With r2SCAN, we obtain for ordered Mg0.5Cd0.5S0.75Se0.25 in Cm a mean distance from Cd to its 4 nearest neighbours of 2.562 Å and a mean distance from Mg to its 4 nearest neighbours of 2.496 Å. With r2SCAN+SOC, we obtain for Ga4Al2N4SbP in Cm a formation energy of -0.4 eV/atom. Calculations on V2Mn3Al in Cmmm (ε_[100] = +1.6%, uniaxial) with PBEsol+DMFT yield a largest lasting moment of a d shell in the paramagnet of 1.105 μB, a largest instantaneous moment of a d shell of 2.305 μB and a mass enhancement of the quasiparticles of 2.201. With PBEsol, we obtain for ZrNb2Mo in Cmmm a density of states within about 0.4 eV of the Fermi level of 1.162 states/eV per atom and a highest zone-centre vibration of the computed cell of 237.3 cm⁻¹. With rigid-ion Morse (force field), we obtain for BaCaGe4O10 in P1 (remark: doubtful) a volume of 12 Å³/atom. With r2SCAN, we obtain for Ag2VPO6 in C2/m (biaxial ε∥ = -1%, (010) plane) an energy relative to the unstrained cell of 1.031 meV/atom and a mean in-plane stress, positive in tension of -1.378 GPa. With r2SCAN, we obtain for TlZnRhI6 in P312 a volume of 38 Å³/atom. With vdW-DF3-opt2, we obtain for LaNiGa in P4/nmm a density of states within about 0.2 eV of the Fermi level of 0.645 states/eV per atom. With r2SCAN, we obtain for Ag4TiS4 in I-42m a hole mass (harmonic mean over directions) of 0.955 m_e and a highest zone-centre vibration of the computed cell of 393.7 cm⁻¹. With HSE06, we obtain for ZrNi2Cu in I-4m2 (remark: doubtful: it includes the strain energy of another functional's geometry) a formation energy of -0.3 eV/atom. With PBEsol, we obtain for Ta5VCN2 in P3m1 (remark: doubtful) a density of states within about 0.2 eV of the Fermi level of 0.414 states/eV per atom. Calculations on In2SSeTe in Cm with mBJ yield a calculated smallest direct gap of 1.299 eV. With r2SCAN, we obtain for Li2Ag2TiS4 in I-42m a lattice constant a of 5.934 Å, a lattice constant c of 10.77 Å, a density of 3.554 g/cm³, a mean distance to the nearest neighbour of 2.391 Å and a mean distance from Ag to its 4 nearest neighbours of 2.541 Å. Calculations on double perovskite Ba2ScSbO6 with PBEsol yield a static dielectric constant of 23. In experiments on Ba2ScSbO6 (tetragonal), the static permittivity is 24.3 (at 1 MHz). With r2SCAN, we obtain for Nb2TiMo4 in R3m a volume of 16 Å³/atom. With PET-MAD-S 1.6 (machine-learned potential), we obtain for WAl5 in R32 (ε_[1-100] = +3.6%, uniaxial) a volume of 15 Å³/atom. With PET-MAD-S 1.6 (machine-learned potential), we obtain for Ru3PtCu2Al6 in I4mm a formation energy of -0.7 eV/atom. With PET-MAD-S 1.6 (machine-learned potential), we obtain for BeCdSeTe in Pmm2 (+1.5% biaxial strain in the (100) plane) a lowest optical phonon at the zone centre (negative if imaginary) of 64.70 cm⁻¹. Calculations on Er2BiS2 in I4/mmm with r2SCAN (remark: doubtful) yield a formation energy of -1.5 eV/atom. Calculations on Sr2CN2F2 in P-3m1 (ε = +1% along [1-100], all other strain components zero) with SevenNet-l3i5 (machine-learned potential) yield a lowest optical phonon at the zone centre (negative if imaginary) of 72.22 cm⁻¹. Calculations on Cs2SeBr6 in Fm-3m with r2SCAN yield a volume of 36 Å³/atom. Calculations on Cs2MoBr6 in Fm-3m with AM05 yield a volume of 33 Å³/atom. With HSE06, we obtain for LaPd4Zn in Cmmm a bulk modulus of 121 GPa. With LAK, we obtain for TaNiSi in F-43m (at a pressure of 5 GPa) a volume of 15 Å³/atom. With PET-MAD-S 1.6 (machine-learned potential), we obtain for B7P2As3Sb2 in R3m (biaxial ε∥ = +2.4%, (11-20) plane) (remark: without LO-TO splitting) a highest zone-center phonon frequency of 755 cm-1. With HSE06, we obtain for Mg2ScSn in P4/mmm a volume of 22 Å³/atom. With WC, we obtain for NaSnAs in P3m1 a mean electron effective mass of 0.22 m_e. With PBEsol, we obtain for CsKTe in R-3m a shear modulus (Hill average) of 5.34 GPa, a Young's modulus (Hill average) of 13.96 GPa, an elastic constant C11 of 18.16 GPa, an elastic constant C12 of 8.01 GPa and an elastic constant C13 of 9.02 GPa. Calculations on Ag2TiCl6 in R-3 with r2SCAN+SOC (remark: doubtful) yield a mean electron effective mass of 2.03 m_e. With PET-MAD-S 1.6 (machine-learned potential), we obtain for NbCu2 in Immm (remark: doubtful: it relaxed to a cell whose proportions differ from the given one's by over 8%) a bulk modulus of 152 GPa. Calculations on AlB3N4 in P-4m2 with GFN1-xTB (tight binding) (remark: without LO-TO splitting) yield a highest zone-center phonon frequency of 1035 cm-1. Calculations on MgSbO3 in R-3 with PBEsol (remark: without LO-TO splitting) yield a highest zone-center phonon frequency of 636 cm-1.